PBEsol run on cubic GaCo2Fe (Fm-3m), (001) in-plane biaxial strain of +1.6%, no out-of-plane cell relaxation finished: DOS near EF (about ±0.2 eV) = 0.296 states/eV per atom, average Fermi velocity = 5.794 10⁵ m/s, DOS spin polarization near EF = 49.49 %, highest spin magnetic moment among all atomic sites = 2.748 μ_B, strain energy per atom = 7.505 meV per atom, mean in-plane stress (negative in compression) = 6.890 GPa
r²SCAN run on orthorhombic Ag4TiMg (Cmmm), uniaxial strain ε = -1.5% along [100] finished: DOS near EF (about ±0.2 eV) = 0.429 states/eV per atom, strain energy per atom = 1.878 meV per atom, uniaxial stress σ (positive in tension) = -2.471 GPa
SCAN run on PtGeO2 (P4/nmm) finished: DOS near EF (about ±0.2 eV) = 0.582 states/eV per atom
r²SCAN run on tetragonal MnLi4Te4 (I-42m) finished: DOS near EF (about ±0.2 eV) = 0.361 states/eV per atom, DOS spin polarization near EF = 99.34 %, elastic stiffness coefficient c11 = 21.20 GPa, elastic stiffness coefficient c12 = 27.09 GPa, elastic stiffness coefficient c13 = 14.73 GPa, elastic stiffness coefficient c33 = 16.90 GPa
PBEsol+SOC run on trigonal TiVCrN3 (P3m1) (remark: not the ground state) finished: DOS near EF (about ±0.2 eV) = 0.571 states/eV per atom, highest spin magnetic moment among all atomic sites = 2.168 μ_B, maximum absolute m_orb over all atomic sites = 0.023 μ_B
PBEsol run on Ag2Cu2CrTe4 (C2/m) finished: DOS near EF (about ±0.2 eV) = 0.355 states/eV per atom, DOS spin polarization near EF = 22.09 %, highest spin magnetic moment among all atomic sites = 3.119 μ_B
AM05 run on hexagonal PdK2 (P6/mmm) finished: DOS near EF (about ±0.2 eV) = 0.313 states/eV per atom, average Fermi velocity = 7.188 10⁵ m/s, elastic stiffness coefficient c11 = 23.87 GPa, elastic stiffness coefficient c12 = 24.38 GPa, elastic stiffness coefficient c13 = 6.46 GPa, elastic stiffness coefficient c33 = 29.17 GPa
r2SCAN+rVV10 run on trigonal Pd2CoTi2Si4 (P-3m1), uniaxial strain ε = -0.8% along [11-20] finished: DOS near EF (about ±0.2 eV) = 0.569 states/eV per atom, strain energy per atom = 0.337 meV per atom, uniaxial stress σ (positive in tension) = -1.020 GPa
r2SCAN-L run on hexagonal Al4Co2Sc3 (P-6), NSP calculation finished: DOS near EF (about ±0.2 eV) = 0.736 states/eV per atom
HSE06 run on hexagonal NiMnGe (P6_3/mmc) finished: DOS near EF (about ±0.2 eV) = 0.262 states/eV per atom, DOS spin polarization near EF = -11.54 %, highest spin magnetic moment among all atomic sites = 3.985 μ_B
r²SCAN run on trigonal NiMo4Ru (P3m1) finished: DOS near EF (about ±0.2 eV) = 0.894 states/eV per atom
PBEsol run on Au3Sn (Fm-3m) finished: DOS near EF (about ±0.2 eV) = 0.203 states/eV per atom, average Fermi velocity = 11.32 10⁵ m/s, elastic stiffness coefficient c11 = 115.7 GPa, elastic stiffness coefficient c12 = 128.4 GPa, elastic stiffness coefficient c44 = 23.64 GPa
HSE06 run on tetragonal Co5Y2P2 (P4/mmm), +1.5% isotropic strain within the (001) plane finished: DOS near EF (about ±0.2 eV) = 0.237 states/eV per atom, DOS spin polarization near EF = 11.00 %, highest spin magnetic moment among all atomic sites = 1.873 μ_B
PBEsol run on Ru3Co2Ga5 (R-3m) finished: DOS near EF (about ±0.2 eV) = 0.639 states/eV per atom
r2SCAN+SOC run on Al3As2Sb (Immm) finished: DOS near EF (about ±0.2 eV) = 0.285 states/eV per atom
PBEsol run on Ca2HfBiO6 (R3), +2% uniaxial strain along [1-100] finished: DOS near EF (about ±0.2 eV) = 0.379 states/eV per atom, strain energy per atom = 2.758 meV per atom, uniaxial stress σ (positive in tension) = 3.318 GPa
SCAN run on tetragonal Co5Ta4 (I4/mmm) finished: DOS near EF (about ±0.2 eV) = 1.045 states/eV per atom
PBEsol run on tetragonal SnGa3Co4 (P4/mmm), uniaxial strain ε = +1.5% along [100] finished: DOS near EF (about ±0.2 eV) = 0.705 states/eV per atom, strain energy per atom = 1.500 meV per atom, uniaxial stress σ (positive in tension) = 2.016 GPa
HSE06 run on monoclinic BiTeSe3 (P2_1/m) finished: DOS near EF (about ±0.2 eV) = 0.261 states/eV per atom
r²SCAN run on monoclinic NiPtHf2Si4 (Pm), +1.5% isotropic strain within the (001) plane finished: DOS near EF (about ±0.2 eV) = 0.283 states/eV per atom, strain energy per atom = 4.647 meV per atom, mean in-plane stress (negative in compression) = 3.225 GPa
r2SCAN+SOC run on tetragonal SnTaTi2 (P4_2/mmc), +2% isotropic strain within the (001) plane finished: DOS near EF (about ±0.2 eV) = 1.547 states/eV per atom, strain energy per atom = 12.05 meV per atom, mean in-plane stress (negative in compression) = 5.003 GPa
r²SCAN run on monoclinic CuPt2Co3 (C2/m), -0.75% isotropic strain within the (001) plane finished: DOS near EF (about ±0.2 eV) = 0.643 states/eV per atom, DOS spin polarization near EF = -55.97 %, highest spin magnetic moment among all atomic sites = 2.024 μ_B, strain energy per atom = 1.519 meV per atom, mean in-plane stress (negative in compression) = -2.489 GPa
HSE06 run on tetragonal Ru4TiGe3 (I4/mmm) finished: DOS near EF (about ±0.2 eV) = 0.126 states/eV per atom
PBEsol run on orthorhombic GaPt2Ag2 (Immm) finished: DOS near EF (about ±0.2 eV) = 0.240 states/eV per atom
MS0 run on Sc5P4Se (Immm) finished: DOS near EF (about ±0.2 eV) = 0.176 states/eV per atom
HSE06 run on triclinic AlPdAg5 (P1), at 16 gigapascals finished: DOS near EF (about ±0.2 eV) = 0.211 states/eV per atom
r²SCAN run on orthorhombic NiMn7 (Pmmm), +1.5% isotropic strain within the (001) plane (remark: doubtful) finished: DOS near EF (about ±0.2 eV) = 0.939 states/eV per atom, DOS spin polarization near EF = -8.40 %, highest spin magnetic moment among all atomic sites = 2.855 μ_B
AM05 run on orthorhombic Ir2Nb3Zr3 (Pmm2) finished: DOS near EF (about ±0.2 eV) = 0.854 states/eV per atom
vdW-DF-cx run on D022 Ni3Nb, (001) in-plane biaxial strain of +1.5%, no out-of-plane cell relaxation finished: DOS near EF (about ±0.2 eV) = 0.448 states/eV per atom, average Fermi velocity = 3.839 10⁵ m/s
PBEsol run on cubic IrCuCs2Br6 (Fm-3m) finished: DOS near EF (about ±0.2 eV) = 0.465 states/eV per atom
mBEEF run on rutile IrO2, shear strain of +2.25% between the [100] and [001] directions finished: DOS near EF (about ±0.2 eV) = 0.477 states/eV per atom, strain energy per atom = 2.099 meV per atom, stress in shear = 2.837 GPa
PBEsol run on SnZnSSe (P63mc), on the lattice of HgZnSSe finished: DOS near EF (about ±0.2 eV) = 0.080 states/eV per atom